Computed values

At the r²SCAN+rVV10 with HSE06 band edges level, Cu3Au (111)/LiF (001) (rock salt type) shows a Schottky barrier Φn of 6.59 eV.

At the r²SCAN+rVV10 level, trigonal BaMg2P2 (0001) covered by cubic Mo3Si (111) (remark: this method failed a lab check: work of separation) shows an ideal work of separation of 2.30 J m⁻².

At the r²SCAN+rVV10 with HSE06 band edges level, tetragonal Ga2Te5 (100) on a cubic CeO2 (111) substrate shows a valence band offset Ev(Ga2Te5) − Ev(CeO2) of 1.09 eV and a conduction band offset Ec(Ga2Te5) − Ec(CeO2) of -0.892 eV.

According to r²SCAN+rVV10, Fm-3m Au(100) on Fm-3m Rb2Te(110), fit 3 (remark: this method failed a lab check: work of separation) has an ideal work of separation of 0.821 J m⁻².

According to r²SCAN, SiGe (110) contacted by CaGe has an interfacial energy per unit area (γ_int) of 0.492 J m⁻².

At the r²SCAN+rVV10 with HSE06 band edges level, cubic AlSb (100) on a cubic Ge (100) substrate shows a valence band offset Ev(AlSb) − Ev(Ge) of -0.676 eV and a conduction band offset Ec(AlSb) − Ec(Ge) of 0.208 eV.

At the r²SCAN+rVV10 level, GaS on Bi2Te2Se shows a binding energy Eb of 12.9 meV/Å^2, an interlayer separation of 3.52 Å and an interface dipole barrier of -0.0368 eV.

According to r²SCAN+rVV10, trigonal ZrSe2 (0001) covered by orthorhombic Ca3AsN (110) has an ideal work of separation of 0.817 J m⁻², a closest atomic contact across the interface of 2.87 Å and a potential step due to the interface dipole of -2.88 eV.

At the r²SCAN level, LuZr on top of amorphous Al2O3 (remark: a learned potential made the glass) shows a work function of the separated electrode of 2.98 eV and a W_sep (unrelaxed) of 4.20 J m⁻².

At the r²SCAN+rVV10 level, Fm-3m Au(111) on R-3c NdAlO3(11-20) (remark: this method failed a lab check: work of separation) shows an ideal work of separation of 0.825 J m⁻².

At the r²SCAN+rVV10 level, hexagonal LiO (10-10) covered by cubic ZnSe (110) shows an ideal work of separation of 0.170 J m⁻², a closest atomic contact across the interface of 2.66 Å and a potential step due to the interface dipole of 0.275 eV.

According to HSE06+SOC, a GaAs1−xSbx (x = 0.0625)/Ge heterostructure on GaAs0.875Sb0.125(110) (remark: this method failed a lab check: barrier for electrons) has a conduction band offset Ec(Ge) − Ec(GaAs0.9375Sb0.0625) of 0.0121 eV.

According to r²SCAN+rVV10, Fm-3m Ag(100) on P63/mmc LaSeF(10-10) (remark: this method failed a lab check: work of separation) has an ideal work of separation of 0.373 J m⁻².

At the r²SCAN+rVV10 level, the HfSe2/HfS3 vdW heterojunction shows a binding energy Eb of 15.3 meV/Å^2, an interlayer separation of 3.41 Å and an interface dipole barrier of 0.0662 eV.

At the r²SCAN+rVV10 level, monoclinic Ga4GeO8 (20-1) covered by cubic Pd (100) (remark: this method failed a lab check: work of separation) shows an ideal work of separation of 0.689 J m⁻².

According to r²SCAN+rVV10, P42/mnm MoO2(101) on P21/c Pb2O3(10-2) (remark: this method failed a lab check: work of separation) has an ideal work of separation of 2.29 J m⁻².